Q: What does BEEF-vdW on rev-vdW-DF2 geometries give for an ordered monolayer of the phosphonic acid C8H19O3P (R-PO(OH)2 → RPO3* + H2, R = octyl) on bare Cu(100) (4.51 molecules per nm², 2 per cell) (remark: not checked against measurements)?
A: The energy change per molecule on reaction of the gas with the uncoated surface (negative if energy is released) is -1.01 eV and the work function of the bare surface is 4.73 eV.